First-principles data

At the RPBE on r2SCAN+rVV10 geometries level, a zero-bias junction of FE Hf0.5Zr0.5O2(001) (Pca2_1) with Ti-terminated TiN(111) on both sides (8 cation planes thick, ordered alloy, rock-salt TiN strained to fit the film, single domain, polarization counted from cubic fluorite, with Ge in place of all the outermost cations at its top interface, polarized toward the top interface) (remark: the same calculation in HSE06 missed its lab check; an interface reacted) shows an electron barrier Φ_e at the interface with negative bound polarization charge of 0.90 eV, a conduction-band offset from the electrode Fermi level (P toward the interface) of 1.59 eV, a hole barrier Φ_h at the interface with negative bound polarization charge of 3.29 eV and a depth of the valence-band maximum below the electrode Fermi level (P toward the interface) of 2.61 eV.